Within MS0, a (110) slab of TaWSi$_{4}$ (P4/mmm, no. 123) (t$_{film}$ = 11.4 Å) is found to have an average DOS within approximately ±0.2 eV of the Fermi level of 0.523 states/eV per atom.

Within HISS, a (10$\bar{1}$0) slab of Ca$_{2}$Cu$_{3}$Ga (P6$_{3}$/mmc, no. 194) (t$_{film}$ = 4.6 Å) is found to have an average DOS within approximately ±0.2 eV of the Fermi level of 0.503 states/eV per atom.

Within GGA-PBEsol, a (110) slab of Sc$_{4}$AgZn$_{5}$ (P4/mmm, no. 123) (t$_{film}$ = 4.6 Å) is found to have an average DOS within approximately ±0.2 eV of the Fermi level of 1.060 states/eV per atom.

Within r2SCAN+D3(BJ), a (101) slab of Ca$_{4}$PtAu (P4/mmm, no. 123) (t$_{film}$ = 12.1 Å) is found to have an average DOS within approximately ±0.2 eV of the Fermi level of 0.327 states/eV per atom.

Within r2SCAN-L, Y2ZrAs3 (I4/mmm) is found to have an average DOS within approximately ±0.2 eV of the Fermi level of 0.298 states/eV per atom.

Within r²SCAN, a (100) slab of MoNi$_{2}$Si$_{2}$ (P4/mbm, no. 127) (t$_{film}$ = 16.8 Å) is found to have an average DOS within approximately ±0.2 eV of the Fermi level of 0.372 states/eV per atom.

A (10$\bar{1}$0) slab of Y$_{3}$FeAl$_{3}$Sn$_{2}$ (P$\bar{6}$2m, no. 189) (t$_{film}$ = 12.4 Å) was studied in HSEsol, where its average DOS within approximately ±0.2 eV of the Fermi level equals 0.258 states/eV per atom.

The (110) surface of Ba2Cd (I4/mmm) (8.9 Å film) was studied in r2SCAN+SOC, where its average DOS within approximately ±0.2 eV of the Fermi level equals 1.095 states/eV per atom.